Computed values

Q: What does r2SCAN+rVV10 give for RbNaMg2As2 (P4mm)?
A: The E$_{hull}$ is 32 meV/atom, the atomization energy per atom is 2.73 eV/atom and the density ρ is 3.22 g/cm^3.

Task: estimate the DFT-r2SCAN result for C$_{22}$H$_{36}$N$_{4}$O$_{8}$ (P-1, no. 2).
Answer: r2SCAN band gap before spin-orbit correction 4.09 eV

Q: What does DFT-r2SCAN give for NaCl-type ErAs?
A: The interband imaginary permittivity ε″ at 3 eV is 9.4 and the interband imaginary permittivity ε″ at 5 eV is 9.8.

Q: What does DFT-r2SCAN give for Zn$_{2}$SrP$_{2}$ (I4/mmm, no. 139)?
A: The distance between the nearest zinc and phosphorus atoms is 2.46 angstrom and the distance between the nearest strontium and phosphorus atoms is 3.29 angstrom.

Q: What does r2SCAN+U+rVV10 give for InV2Cl6 (P-31m)?
A: The per-atom electron population of the occupied In(5s) states is 1.5, the occupied In 5s band centre relative to E$_{F}$ is -3.52 eV, the per-atom electron population of the occupied In(5p) states is 1.1, the per-atom electron population of the occupied V(3d) states is 3.6, the occupied V 3d band centre relative to E$_{F}$ is -1.46 eV and the per-atom electron population of the occupied Cl(3p) states is 5.5.

Q: What does DFT-r2SCAN give for AlHfCu$_{2}$ (P6$_{3}$/mmc, no. 194)?
A: The interband imaginary permittivity ε″ at 3 eV is 15 and the interband imaginary permittivity ε″ at 5 eV is 11.

Q: What does r2SCAN+rVV10 give for PaAgSrS$_{4}$ (Imma, no. 74)?
A: The principal component of the electric field gradient at the silver site is -5.10 ×10²¹ V/m², the silver electric field gradient (EFG) asymmetry parameter is 0.76, the principal component of the electric field gradient at the strontium site is -4.28 ×10²¹ V/m², the strontium electric field gradient (EFG) asymmetry parameter is 0.43, the magnitude of the Sr quadrupole coupling constant is 31.6 MHz and the highest pure quadrupole resonance frequency of strontium is 5.18 MHz.

Task: estimate the DFT-r2SCAN result for GaInSr$_{3}$ (Cmcm, no. 63).
Answer: K$_{0}$ 23 GPa